According to rev-vdW-DF2, W(CH3)5(ads) → W(CH3)4(ads) + CH3(ads) on Si-terminated t-WSi2(112) (remark: further bonds break past the saddle) has a length of the breaking W-C bond in the transition state of 2.90 Å, a magnitude of the TS imaginary frequency with the slab atoms held fixed of 86 cm⁻¹, a net adsorbate charge at the transition state from Bader analysis of -0.88 e and a ZPE correction to the forward barrier of -0.03 eV. At the rev-vdW-DF2 level, WO(CH3)F3(ads) → WOF3(ads) + CH3(ads) on W(110) shows a length of the breaking W-C bond in the transition state of 2.82 Å, a magnitude of the TS imaginary frequency with the slab atoms held fixed of 136 cm⁻¹, a net adsorbate charge at the transition state from Bader analysis of -1.85 e and a ZPE correction to the forward barrier of -0.06 eV.